Simulation summary

DFT (PBEsol) run on α-cristobalite SiO2(101) with 4.9 single silanols per nm², band of the O-H stretch of weakly hydrogen-bonded OH bonded to Si (the higher in wavenumber of 2 such; 2 modes per cell) at the reacting site before the step O-H* + Si(nPr)Cl3 → O-SiCl3* + C3H8, 1.6 nm² cell (remark: not checked against measurements; rough, from few k-points) finished: absolute IR intensity A per cell (E ∥ surface, both directions summed) = 790 km/mol